First-principles data

When a surface Rh atom (bonded to 9 Rh, and to C and W of the adsorbate; level with the adsorbate-free surface's top heavy atom; one of 3 alike) beside the adsorbed product of the step W(CO)5* → W(CO)4* + CO* (earlier: W(CO)6 dissociates at its bond to CO) on bare Rh(111) (coverage 1.01 per nm²) is calculated with r²SCAN ΔSCF on r²SCAN+rVV10 geometries (remark: its lab check passed, but had no case like this; the product may have lower forms), the Rh 3d5/2 binding energy (referenced to the Fermi level, calibrated to one measured line) is 307.20 eV, the Rh 3d5/2 core-level shift with respect to the substrate line is -0.02 eV, the initial-state contribution to the Rh 3d5/2 core-level shift relative to the substrate peak is -0.27 eV and the final-state contribution to the Rh 3d5/2 core-level shift relative to the substrate peak is 0.25 eV.